{"formula": "CuZrI6", "sg": "C2", "xc": "r2SCAN+rVV10", "magnetic moment [μB/atom]": 0.00}